Simulation summary

Crystal & System & Method & Remark & Bader charge on the reacting Mg in the TS [e] & Bader charge on the reacting O in the TS [e] & Bader charge on the reacting S in the TS [e] & Bader charge on the reacting Cl in the TS [e] \\
\hline
(100) face of MgO with no preadsorbed species & etch step SOCl2(g) → Cl (on 1 Mg) + SOCl (on 2 Mg and 1 O), with the surface's Mg-O parted (SOCl2 breaking its S-Cl bond), simulation box with 1.41 nm² in-plane area & r²SCAN+rVV10 & charges from the smooth valence density & 1.68 & -1.33 & 1.68 & -0.60 \\